DFT results

We ran DFT (r2SCAN) on GaNiPdPt (Pmmm, orthorhombic) and found that its formation enthalpy is -0.42 eV atom⁻¹.

When tetragonal scheelite bismuth vanadate is calculated with DFT-PBEsol, the formation enthalpy is -1.97 eV atom⁻¹.

We ran PET-OMat-S (machine-learned potential) on BAl2PSb2 (Imm2, orthorhombic) and found that its formation enthalpy is 0.07 eV atom⁻¹.

We ran hybrid DFT (HSE06) on Ag2PdCdY4 (P4/mmm, tetragonal) (1 + 1 superlattice) (remark: doubtful: it includes the strain energy of another functional's geometry) and found that its formation enthalpy is -0.52 eV atom⁻¹.